Simulation summary

Task: estimate the DD-RSH-CAM, as a correction to r2SCAN+rVV10 result for monoclinic CaP2O6(1 1 0) surface (C2/c).
Answer: DD-RSH-CAM ionization potential 10.00 eV and EA (DD-RSH-CAM) -0.62 eV

Q: What does DD-RSH-CAM, as a correction to r2SCAN+rVV10 give for orthorhombic RbMo2O4F5(0 1 0) surface (Imm2)?
A: The DD-RSH-CAM ionization potential is 11.87 eV and the EA (DD-RSH-CAM) is 4.81 eV.

Task: estimate the DD-RSH-CAM, as a correction to r2SCAN+rVV10 result for orthorhombic GaOF(0 0 1) surface (Pmmn).
Answer: DD-RSH-CAM ionization potential 10.79 eV and EA (DD-RSH-CAM) 3.56 eV

Task: estimate the DD-RSH-CAM, as a correction to r2SCAN+rVV10 result for the (111) surface of Cs6As2Se7 (P-1) (remark: about 0.8 eV more on a face of like energy).
Answer: DD-RSH-CAM ionization potential 4.11 eV and EA (DD-RSH-CAM) 1.49 eV

Task: estimate the DD-RSH-CAM, as a correction to r2SCAN+rVV10 result for the (001) surface of InGaTe2 (Pnma).
Answer: DD-RSH-CAM ionization potential 4.96 eV and EA (DD-RSH-CAM) 3.67 eV

Task: estimate the DD-RSH-CAM, as a correction to r2SCAN+rVV10 result for the (0001) surface of RbZnSb (P63/mmc) (remark: about 2.4 eV more on a face of like energy).
Answer: DD-RSH-CAM ionization potential 1.43 eV and EA (DD-RSH-CAM) -0.04 eV

Task: estimate the DD-RSH-CAM, as a correction to r2SCAN result for the (11-20) surface of TlGaO3 (P63/mmc) (against: water).
Answer: DD-RSH-CAM ionization potential 7.42 eV and EA (DD-RSH-CAM) 4.82 eV

Task: estimate the DD-RSH-CAM, as a correction to r2SCAN+rVV10 result for rhombohedral Sr6PbZr(BO3)6(02-21) surface (R-3) (remark: about 1.7 eV less on a face of like energy).
Answer: DD-RSH-CAM ionization potential 6.57 eV and EA (DD-RSH-CAM) -0.07 eV